Q: What does r2SCAN+rVV10//rev-vdW-DF2 give for CH₃CH(CH₃)OH(ads) → CH₃CH(CH₂)OH(ads) + H(ads) on Ru(0001) at a CH₂CHCH₂ precoverage of 2.9 nm⁻² (surface cell area 1.02 nm²) (remark: the same calculation in rev-vdW-DF2 missed its lab check on clean surfaces' barriers; it binds differently on the clean surface)?
A: The ΔΔE_TS (covered − clean, each vs. gas phase) is 0.44 eV.

Q: What does PBEsol on HSE06 geometries give for S on N's site next to a vacancy of Al in wurtzite AlN in P63mc (charge -1, spin 1/2, about C1 symmetry, nucleus: N with 4 Al at 1.88 to 1.90 Å, 2.89 Å from the atom with the most spin, the higher in isotropic coupling's size of 2 such)?
A: The a_iso(¹⁴N) is 2.77 MHz, the nitrogen-14 anisotropic hyperfine parameter (A∥ − a)/2 is 2.45 MHz, the ¹⁴N nuclear quadrupole coupling constant is 0.12 MHz and the Voronoi spin population of the atom is 0.044 electrons.

Q: What does PBEsol give for Ga migration by the interstitial mechanism in CaF2 in Fm-3m (path: the lowest for long-range travel, charge +1) (remark: a rival form or path lies close; not checked against measurements)?
A: The migration volume ΔVm = ∂Em/∂P is 10.7 Å^3, the strain derivative of the migration barrier for biaxial strain in the (001) plane (tensile positive), minimum over orientations is -114 meV/%, the strain derivative of the migration barrier for biaxial strain in the (001) plane (tensile positive), maximum over orientations is -64 meV/%, the smallest signed change in migration barrier per unit tensile strain over all orientations, uniaxial stress along [110] is -60 meV/% and the upper limit over orientations of the slope of hopping barrier versus tensile strain, uniaxial loading along [110] is 22 meV/%.

Task: estimate the PBEsol on HSE06 geometries result for Os_Hf in monoclinic hafnia in No. 14 (charge +1, spin 3/2, about C1 symmetry, nucleus: Os with 6 O at 1.89 to 2.05 Å, part of the defect and with the most spin) (remark: transition-metal guests' couplings missed their lab check; the orbital term is left out, and may be large; the isotropic part lacks core polarization).
Answer: axial part b of the ¹⁸⁹Os hyperfine interaction (A∥ = a_iso + 2b) 6.43 MHz

Task: estimate the r2SCAN on HSE06 geometries result for W_Si in c-silicon (charge -1, spin 1/2, about D2d symmetry, nucleus: Si with 4 Si at 2.36 Å, 6.66 Å from the atom with the most spin, mean of 8 alike).
Answer: Voronoi spin population of the atom -0.001 electrons

Q: What does PBEsol on rescaled r2SCAN geometries give for an unsupported Ø 0.97 nm nanowire with [0001] axial orientation, made of Al₃Pt₂ in No. 164 (24 atoms/cell, cell formula Al₁₄Pt₁₀) (remark: this method missed its lab check on elements' work functions)?
A: The electron work function is 4.65 eV.

Q: What does r2SCAN+rVV10 give for ferroelectric orthorhombic (Pca2_1) HfO₂ with 3.12% uncompensated oxygen vacancies (per O site) ((111) orientation, +2% equibiaxial strain, Hf₃₂O₆₂ simulation cell, homogeneous switching through the tetragonal (T) phase) (remark: the tetragonal structure is distorted)?
A: The mean anion travel with respect to the cation sublattice is 0.561 angstrom and the anion effective charge Z_eff averaged over its displacement is -1.93 e.

Q: What does HISS give for a Sc_Si-O_C pair in 4H-silicon carbide in No. 186 (at the h site of C and the k site of Si, spin moment 0 μB in charge state +1 and 1 μB in charge state 0) (remark: the carrier changes its orbital on the way; such barriers missed their lab check, and real ones can be far lower)?
A: The ΔEb for hole capture, q = 0 (classical, from potential energy curves along the configuration coordinate) is 1.43 eV.

Q: What does PBEsol on HSE06 geometries give for a Fe_Ga-As_N pair in hexagonal gallium nitride (charge +2, spin 5/2, about Cs symmetry, nucleus: Fe with 3 N at 1.91 Å and 1 As at 2.32 Å, part of the defect and with the most spin) (remark: a state with opposed spins is lower; not HSE06's ground state; not a gapped ground state in this method)?
A: The Voronoi spin population of the atom is 3.147 electrons.

Q: What does PBEsol on HSE06 geometries give for a V_O-Ga_Ge pair in rutile germania in No. 136 (charge 0, spin 1/2, about Cs symmetry, nucleus: O with 3 Ge at 1.86 to 1.91 Å, 1.91 Å from the atom with the most spin) (remark: this charge is never the stable one)?
A: The ¹⁷O A_iso is -47.5 MHz, the ¹⁷O dipolar hyperfine coupling T (A∥ = a_iso + 2T) is -6.94 MHz, the ¹⁷O NQCC is 7.89 MHz and the Voronoi spin population of the atom is 0.048 electrons.

Task: estimate the r2SCAN result for O bound to the Ru vacancy in TiRu in No. 221 (O coordinated by 1 Ru and 4 Ti) (remark: not checked against measurements).
Answer: ZPE-uncorrected E_bind(O_i–vacancy) with attraction taken as positive 2.54 eV and Eb of interstitial O to the vacancy (with ZPE, Eb > 0 for attraction) 2.54 eV

Q: What does r2SCAN give for S on O's site next to a vacancy of O in β-Ga2O3 in C2/m (on the O site with 3 Ga neighbours at a mean 1.91 Å and the O site with 3 Ga neighbours at a mean 1.91 Å, net spin 1 μB at charge +1 and 0 μB at charge 0, in a metastable form at charge 0) (remark: one charge is never the lowest (negative U); such barriers missed their lab check, and real ones can be far lower)?
A: The classical thermal barrier for electron capture from the 1D configuration-coordinate model, starting charge state +1 is 0.01 eV and the Marcus electron-capture barrier, q = +1 is 0.02 eV.

Task: estimate the RPBE on rescaled rev-vdW-DF2 geometries result for outward diffusion of H at the Pt(111) surface (the most weakly bound atom of an adsorbed layer of 10.6 H atoms/nm² (5 per cell), with the others left on the surface, from its most stable site 2.15 to 4.3 Å deep to that up to 2.15 Å deep) (remark: not checked against measurements).
Answer: overall activation barrier Ea (not ZPE-corrected) 0.06 eV

Q: What does HSE06 on r2SCAN geometries give for an Ni atom inserted into amorphous Nb₂O₅ (most stable site in each amorphous cell, cell-averaged) (remark: not checked against measurements; a learned potential made the glass; charge or spin leaves the guest in some cells)?
A: The (+/2+) CTL above the VBM is 3.62 eV.

Q: What does DLPNO-CCSD(T)/CBS//B3LYP-D4 plus ωB97M-V/SMD solvation give for the Si–H bond-breaking reaction of SiH₂(OH)-H with HF in water (3 additional explicit H₂O, etchant at 1 mol L⁻¹, associative reaction path) (remark: this method missed its lab check; in ωB97M-V/SMD it lies below a neighboring minimum, so is no barrier from that side)?
A: The ΔG‡(TS1) relative to separated reactants (Si–F formation + 2 H transfers, 25 °C) is 66.4 kJ mol⁻¹.

Task: estimate the HSE06 result for a Si vacancy near the interface of SiO2 on Si(111) (1.9 Å into the Si from interface 1, at a site bonded to 4 Si, Fermi level at the VBM of Si, against Si) (remark: one site in one model; not checked against measurements).
Answer: ΔEf, charge state +2 3.27 eV and ΔEf, charge state +1 3.15 eV

Q: What does RPBE on rescaled r2SCAN geometries give for a free-standing 0.7 nm thick (110) film of Nb in Im-3m (3 atomic layers, with 6.4 O atoms/nm² adsorbed in an ordered layer on the top face, 300 K, current along [1-1-1]) (remark: not checked against measurements)?
A: The width-normalized ballistic conductance is 8.48 G₀/nm, the Sharvin conductance per unit area is 0.927 ×10¹⁵ S/m², the bulk-normalized ballistic conductance per area is 0.505, the conductivity relative to bulk at the same constant relaxation time is 0.272 and the G_bal/G_bal,clean along the same crystal direction is 0.651.

Task: estimate the r2SCAN result for an excess boron atom in a-Ti₄₂Si₈N₅₀ (in one cell, at the most stable site, with nearby atoms N 1.43, N 1.46, Si 2.06, Ti 2.39, Ti 2.76 Å away) (remark: a most stable site has a host atom moved to another place, and a lower one may have been missed; a learned potential made the glass).
Answer: boron vibrational wavenumber in the fixed host (lowest of three modes) 506 cm^-1, B vibrational frequency (host atoms fixed, middle of three modes) 810 cm^-1 and boron vibrational wavenumber in the fixed host (highest of three modes) 962 cm^-1

Q: What does HSE06 (relaxed in HSE06) give for interstitial H in amorphous InGaZnO₄ (cooling rate of 270 × 10¹² K/s) (remark: a learned potential made the glass; the activation energy is too high, to judge by measurements)?
A: The std. dev. over samples of the long-range hopping barrier from the deepest site, charge +1 is 0.23 eV.

Task: estimate the ωB97M-V//ωB97X-D3(BJ) result for the gas-phase protolysis Pt(MeCp)(CH3)3 + HBr → Pt(CH3)3Br + MeCpH (MeCpH: 1-methylcyclopentadiene) (remark: this method missed its lab check on activation energies).
Answer: activation enthalpy ΔH‡ at 298 K for the singlet pathway from isolated reactants 76.0 kJ mol⁻¹

Q: What does HSE06 ΔSCF on r2SCAN+rVV10 geometries give for a Cl atom (in Cl2P; bonded to P; one of 2 alike) of reacted PCl3 (split into Cl2P (on Ge) and Cl (on Ge)) on p(2×2) asymmetric-dimer reconstruction of clean Ge(100) (adsorbate coverage of 0.78 per nm²) (remark: not checked against measurements; other products may be lower; less sure, as electrons probably drifted into a level that the hole pulls down)?
A: The Cl 2p3/2 core-electron binding energy shift (ΔCEBE) relative to Cl bound to P in an isolated PCl₃ molecule is -2.23 eV.

Q: What does HISS give for Cd_Sn in cassiterite (tin dioxide) (spin-polarized, total moment 3 μB at charge state +1 and 2 μB at charge state 0, not the lowest-energy structure but a metastable one at charge state 0) (remark: such values missed their lab check)?
A: The free-to-bound emission linewidth at 0 K (electron capture in charge state +1) is 0.51 eV.

Q: What does binary-encounter-Bethe (BEB) theory on G0W0 levels//ωB97X-D3(BJ) give for gaseous SiMe3(OiPr) (name: isopropoxytrimethylsilane) (remark: this method missed its lab check)?
A: The peak total electron-impact ionisation cross-section is 23.3 Å².

Q: What does r2SCAN+rVV10 give for a free-standing (100) film of 6 cation layers cut from polar orthorhombic (Pca21) HfO2 (polar axis c, 1×2 cell, bare, doped with 1 Nb for Hf and 1 N for O per 51 Å² cell, dopants in the outermost cation layer) (remark: not checked against measurements; the doped film is only metastable)?
A: The average ECN of Nb is 4.0, the mean Nb–ligand bond length is 1.905 angstrom, the mean net atomic charge of Nb from Bader analysis is 2.63 e, the ⟨N_cat⟩ of N is 4, the mean N–ligand bond length is 2.170 angstrom and the mean net atomic charge of N from Bader analysis is -1.58 e.

Q: What does ωB97X-D3(BJ) give for the gas-phase ligand exchange ZrHCl3 + AlH3 → ZrH2Cl2 + AlH2Cl?
A: The r(Zr–H) for the bond formed in the first product is 1.83 angstrom, the Mayer bond index for the Zr-H bond formed in the first product is 0.97, the q_Zr (Hirshfeld, product 1) is 0.67 e, the Al-Cl distance (new bond, second product) is 2.10 angstrom, the Mayer bond order (MBO) of the newly formed Al–Cl bond in the second product is 1.18 and the q_Hirshfeld(Al) in product 2 is 0.52 e.

Task: estimate the HSE06 on r2SCAN geometries result for a Ga atom (bonded to 4 O; 3.51 Å from the defect) at an O vacancy (charge +2; the missing O was bonded to 2 Ga and 2 Zn; nearest metals Ga at 2.2 Å, Ga at 2.4 Å, Zn at 2.5 Å, Zn at 2.8 Å and Ga at 3.4 Å) in a-GaZnO (Ga:Zn = 5:1) (remark: such values missed their lab check; a learned potential made the glass).
Answer: quadrupole interaction constant C_Q of the ⁷¹Ga nucleus 27.0 MHz

Task: estimate the PBEsol on r2SCAN geometries result for Os_Si in niobium disilicide in No. 180 (chemical potentials bounded by the elemental phases or spontaneous vacancy formation, competing compounds not considered) (remark: not checked against measurements).
Answer: solution energy of Os under Nb-rich conditions, relative to bulk Os 1.49 eV and solution energy of Os under Si-rich conditions, relative to bulk Os 2.48 eV

Q: What does harmonic transition-state theory on RPBE//rev-vdW-DF2 give for the elementary step Rh(CH₂CHCH₂)(CO)₂* → Rh(CO)₂* + CH₂CHCH₂* on Rh(111) at an H precoverage of 9.9 nm⁻² (surface cell area 1.01 nm²) (remark: the barrier may be too high, as the path starts above the reactants' lowest state; may be too fast, as any rise to the separated fragments isn't counted)?
A: The 200 °C forward rate constant, log10(k/s⁻¹) is -4.5, the 300 °C forward rate constant, log10(k/s⁻¹) is -1.5, the 400 °C forward rate constant, log10(k/s⁻¹) is 0.7 and the log10(sr) at 300 °C, with sr the reactive sticking coefficient without blocking by the layer is -8.9.

Task: estimate the HSE06 on r2SCAN geometries result for an O atom (bonded to 2 Ga and 1 Zn at 1.83 to 2.09 Å) in a-GaZnO (Ga:Zn = 2:1) (quenched sample no. 8, free of defects) (remark: such values missed their lab check; a learned potential made the glass).
Answer: nuclear quadrupole coupling constant C_Q of ¹⁷O -4.77 MHz

Q: What does LAK on r2SCAN geometries give for an O atom (bonded to 2 In and 2 Zn; 3.09 Å from the defect) at an O vacancy holding two H (charge +2; as one H on metal and a hydroxyl; the missing O was bonded to 3 In and 1 Zn; nearest metals In at 2.1 Å, In at 2.1 Å, Zn at 2.5 Å, In at 2.6 Å and Zn at 3.2 Å) in non-crystalline In–Ga–Zn oxide with [In]:[Ga]:[Zn] = 2:1:3 (remark: such values missed their lab check; a learned potential made the glass)?
A: The nuclear quadrupole coupling constant C_Q of ¹⁷O is -1.02 MHz.

Q: What does LAK on r2SCAN geometries give for an In atom (bonded to 4 O; to 5 O without the defect; 3.68 Å from the defect) at an O vacancy (charge +2; the missing O was bonded to 1 In and 2 Ga; nearest metals In at 2.4 Å, Ga at 2.9 Å, In at 3.3 Å, Ga at 3.4 Å and Ga at 3.5 Å) in a-InGaO (In:Ga = 1:1) (remark: such values missed their lab check, which had only other elements; a learned potential made the glass; includes a lasting rearrangement of the glass; the sign means little, as η is near 1)?
A: The nuclear quadrupole interaction constant C_Q(¹¹⁵In) is 254 MHz.

Q: What does PBEsol on r2SCAN geometries give for Zn diffusion via vacancies in ditantalum nitride in No. 162 (Ta-site substitutional–vacancy pair, vacancy also on the Ta site) (remark: not checked against measurements; activation energies built on it missed their lab check)?
A: The migration energy in the (001) plane is 3.62 eV, the upper limit on the migration energy for diffusion in all three dimensions is 3.79 eV and the maximum saddle-point energy of the dopant-moving jumps, with the lowest dopant–vacancy pair as zero is 0.44 eV.